First-principles data

Q: What does HSE06 on r2SCAN geometries give for an O atom (bonded to 1 In, 1 Ga and 1 Zn; to 2 In, 1 Ga and 1 Zn without the defect; 3.12 Å from the defect) at an O vacancy (charge 0; the missing O was bonded to 2 In, 1 Ga and 1 Zn; nearest metals In at 1.9 Å, Zn at 2.0 Å, Ga at 2.0 Å, In at 2.1 Å and Zn at 3.3 Å) in amorphous InGaZnO4 (a-InGaZnO4) (remark: such values missed their lab check; a learned potential made the glass)?
A: The NQCC C_Q for ¹⁷O is 4.85 MHz.